Computed values

Within r2SCAN, C16H10AgF6N4O2Sb (No. 2) is found to have a bandgap (r2SCAN, SOC not included) of 2.92 eV.
LaScO2Se (No. 63) was studied in r2SCAN, where its bandgap (r2SCAN, SOC not included) equals 2.63 eV.
Within r2SCAN, C5H7CdCl2NO2 (No. 19) is found to have a bandgap (r2SCAN, SOC not included) of 3.72 eV.
Within r2SCAN, InAlS2 (C2/c) is found to have a bandgap (r2SCAN, SOC not included) of 0.69 eV.